dissociation of adsorbed Al(CH₃CH(CH₂)CH₃)F₂ into adsorbed AlF₂ and adsorbed CH₃CH(CH₂)CH₃ on Al/Ru-terminated RuAl(110) by rev-vdW-DF2 (remark: this method missed its lab check) → activation barrier from the adsorbed reactant 0.11 eV, energy of the transition state relative to the gas-phase reactant -1.79 eV
reaction MoH(Cp)* → MoH* + (Cp)* on Si-terminated Mo5Si3(110) by rev-vdW-DF2 (remark: this method missed its lab check; the saddle has no imaginary mode on a rigid slab) → activation barrier from the adsorbed reactant 2.75 eV